Calculated properties

HSE06 ΔSCF on r2SCAN+rVV10 geometries run on hydroxylated α-cristobalite SiO2(101) (single silanols, 4.9 OH/nm²), C atom (in a molecule with no bond to the surface; bonded to 2 H and 2 C; C-C 1.49 to 1.52 Å) of intact adsorbed butanal, coverage = 0.61/nm2 (remark: its lab check passed, but had no case like this; at best metastable, as a reacted form is lower) finished: binding energy Eb of the carbon 1s level with respect to the vacuum level of the surface without adsorbates (calibrated to one measured line) = 291.29 eV